DFT results

At the PET-MAD-S 1.6 (machine-learned potential) level, HfMoN2 [P-6m2] shows a B_0 of 237 GPa.
According to HSE06@PBE, a sheet of MgIn2Se4 has a calculated energy gap of 1.66 eV.